Formula & Symmetry & Case & Functional & Remark & Result & lab value \\
\hline
beta-Sn3N4 & P63/m & (0001) surface, 8.6 Å film & HSE06 hybrid DFT & doubtful: the cell's symmetry or starting geometry may have kept it from a lower structure & calculated energy band gap 1.02 eV & bulk Sn3N4 (γ, spinel, Fd-3m): band gap 1.55 eV \\
ZnCd3S2Se2 & No. 160 & (11-20) face, 8.2 Å thick & PBE+D3 & - & electron affinity (EA) 4.01 eV & - \\
TiTaRu2 & P4/mmm & - & PET-MAD-S 1.6 (machine-learned potential) & - & average volume per atom 15.3 Å3/atom & - \\
NbPSe & No. 71 & - & DFT (PBEsol) & - & density of electronic states g(E) within roughly 0.2 eV on either side of the Fermi level 0.470 states/eV per atom & - \\